We ran DFT-PBEsol on Al2HfVN4 (R3m) and found that its formation energy is -1.39 eV/atom.

We ran rev-vdW-DF2 on PtW3S6Se2 (C2/m) and found that its cell volume per atom is 19.3 A^3/atom.

We ran DFT-PBEsol on VFe2 (I4/mmm) (remark: doubtful) and found that its magnetic moment per atom is 1.07 μ_B/atom.

We ran PET-OMAD-S (machine-learned potential) on MoTaAsSb (Imm2) and found that its compression modulus is 165 GPa.

When CaP4 (P21/c) is calculated with DFT (LDA), the calculated direct band gap is 0.801 eV.

We ran HISS on the Mn-Fe-Al compound MnFe4Al3 (P4/mmm) ([001] axis strained by +2%, remaining dimensions unchanged) (remark: doubtful: the cell isn't fully relaxed) and found that its average DOS within approximately ±0.2 eV of the Fermi level is 0.177 states/eV per atom, its spin polarization near E_F is 27.38 %, its maximum local spin moment is 4.022 μB, its elastic strain energy is 104.5 meV atom⁻¹ and its longitudinal stress in uniaxial tension (+) or compression (−) is -3.243 GPa.

When the Ti-Fe-Co compound Ti2FeCo (P4/mmm) (keeping the Ti2FeIr lattice) is calculated with rSCAN (remark: doubtful), the magnetic moment per atom is 0.31 μ_B/atom.

We ran DFT-PBEsol on NaBaCdBi (P4/nmm) and found that its average DOS within approximately ±0.2 eV of the Fermi level is 0.343 states/eV per atom.

We ran DFT-r2SCAN on LiRuPb2O6 (R3) (remark: doubtful: two programs disagree under PBEsol) and found that its magnetic moment per atom is 0.13 μ_B/atom.

When Sc2SbSe (Pmmn) is calculated with PET-OMAD-S (machine-learned potential), the lowest optical phonon frequency at Γ (imaginary shown as negative) is 73.49 1/cm.

We ran v2-sregTM on InAlB2P4 (I-42m) and found that its direction-averaged hole mass m_h (harmonic mean) is 0.295 m_e.

We ran PET-OMat-S (machine-learned potential) on Y2NiGe3 (P6/mmm) (-3% biaxial strain in the (11-20) plane) and found that its elastic strain energy is 20.48 meV atom⁻¹ and its mean in-plane stress σ_∥ (positive = tensile) is -5.750 GPa.

We ran PBEsol+DMFT on the ruthenium gold fluoride RuAuF6 (P-31c) and found that its largest screened d-shell local moment in the paramagnetic phase is 2.726 μB and its largest instantaneous d-electron local moment is 2.916 μB.

When the lanthanum nickel cadmium oxide La2NiCdO6 (R-3) (R-3 atomic arrangement with 57% mixed pairs) is calculated with LDA (VWN), the calculated band gap is 1.13 eV.

We ran PET-OMat-S (machine-learned potential) on the copper iron aluminum telluride CuFe4AlTe8 (P-42m) (remark: not the ground state) and found that its compression modulus is 24 GPa.

We ran DFT-r2SCAN on the strontium scandium niobium oxide Sr2ScNbO6 (I4/m) and found that its theoretical density is 5.165 g cm⁻³, its mean distance to the closest neighbouring atom is 2.123 angstrom, its lattice constant a is 5.674 angstrom, its c lattice constant is 8.172 angstrom and its mean distance d_avg of the 6 nearest atoms from the Sc site is 2.096 angstrom.